DFT results

formula; system; functional; remark; adsorption energy before reaction (negative if bound) [eV]; reaction energy (from the separated reactants to the product) [eV]
(10-10) α-quartz SiO2 bearing 7.6 vicinal OH groups per nm²; "etch step (*O)2SiF2 + HF(g) → (*O)SiF3 + *OH (HF breaking the Si-O back bond, with a neighbouring group of the surface as the proton's relay; once the site has reacted with 1 HF), supercell cross-section 1.31 nm²"; HSE06-D3(BJ)//r2SCAN+rVV10 with a ωB97M-V cluster correction; not checked against measurements; -0.70; -0.40